[r2SCAN + transition-state theory with r2SCAN vibrations] Mo5Si3 (I4/mcm), 0.2 at.% excess Mo (remark: this method missed its lab check on diffusion in compounds; a lower path may exist): Arrhenius activation energy at 300 °C of the net-transport (not tracer) diffusivity of Si (in the basal plane) = 4.97 eV, log10 of the net-transport (not tracer) diffusivity of Si in cm²/s at 100 °C (in the basal plane) = -69.4, log10 of the net-transport (not tracer) diffusivity of Si in cm²/s at 300 °C (in the basal plane) = -46.2, log10 of the net-transport (not tracer) diffusivity of Si in cm²/s at 400 °C (in the basal plane) = -39.6, prefactor of the net-transport (not tracer) diffusivity of Si (in the basal plane) = 0.003 cm²/s, activation volume of the net-transport (not tracer) diffusivity of Si (in the basal plane) = 0.80 atomic volumes
[r2SCAN + transition-state theory with r2SCAN vibrations] TaSi2 (P6_222), 0.2 at.% excess Si (remark: this method missed its lab check on diffusion in compounds; a lower path may exist): Arrhenius activation energy at 300 °C of the net-transport (not tracer) diffusivity of Si (along c) = 3.68 eV, log10 of the net-transport (not tracer) diffusivity of Si in cm²/s at 100 °C (along c) = -50.5, log10 of the net-transport (not tracer) diffusivity of Si in cm²/s at 300 °C (along c) = -33.2, log10 of the net-transport (not tracer) diffusivity of Si in cm²/s at 400 °C (along c) = -28.4, prefactor of the net-transport (not tracer) diffusivity of Si (along c) = 0.1 cm²/s, activation volume of the net-transport (not tracer) diffusivity of Si (along c) = -0.13 atomic volumes
[RPBE + transition-state theory with r2SCAN vibrations] CaSi (Cmcm), stoichiometric crystal (remark: the same calculation in r2SCAN missed its lab check on diffusion in compounds; a lower path may exist): Arrhenius activation energy at 300 °C of the net-transport (not tracer) diffusivity of Si (along b) = 2.85 eV, log10 of the net-transport (not tracer) diffusivity of Si in cm²/s at 100 °C (along b) = -38.0, log10 of the net-transport (not tracer) diffusivity of Si in cm²/s at 300 °C (along b) = -24.6, log10 of the net-transport (not tracer) diffusivity of Si in cm²/s at 400 °C (along b) = -20.8
[RPBE + transition-state theory with r2SCAN vibrations] CoSi (P2_13), 0.2 at.% excess Co (remark: the same calculation in r2SCAN missed its lab check on diffusion in compounds; a lower path may exist): Arrhenius activation energy at 300 °C of the net-transport (not tracer) diffusivity of Si = 1.89 eV